Formula, Space group, Theory, Remark, Highest Γ-point phonon frequency [1/cm]
LaOCl, P4/nmm, DFT-PBEsol, without LO-TO splitting, 461
Al₃As₂Sb, I4̄m2, PBE+D4, without LO-TO splitting, 372
InGa4P5, R3m, PET-OMat-S (machine-learned potential), without LO-TO splitting, 372
MnFe₂Si (manganese iron silicide), Fm3̄m, SevenNet-l3i5 (machine-learned potential), without LO-TO splitting, 350